MACE-MPA-0+D3(BJ) (machine-learned potential) run on rhombohedral Mo2SSe2Te [#160], biaxially strained by -2.4% in the (0001) plane finished: minimum optical phonon frequency ω_min at the Γ point (imaginary modes negative) = 17.98 1/cm
DFT (r2SCAN) run on half-Heusler ZrRhBi finished: minimum optical phonon frequency ω_min at the Γ point (imaginary modes negative) = 158.7 1/cm, direction-averaged optical dielectric constant = 17.30, n_avg (long-wavelength limit, mean over directions) = 4.159, double refraction (n_e − n_o) = 0.000
hybrid DFT (HSE06) run on TiPtGe [P63mc] finished: minimum optical phonon frequency ω_min at the Γ point (imaginary modes negative) = 73.12 1/cm
r2SCAN+D3(BJ) run on trigonal TiMoS3Se [#156] finished: minimum optical phonon frequency ω_min at the Γ point (imaginary modes negative) = 29.95 1/cm